compound & space group & functional & formation energy [eV per atom] \\
\hline
AuLi3 & Fm-3m, no. 225 & r2SCAN+rVV10 & -0.4 \\